Computed values

Calculations on the (110) surface of MnNi4 in I4/m with r2SCAN meta-GGA yield a surface formation energy of 2.4 J/m2.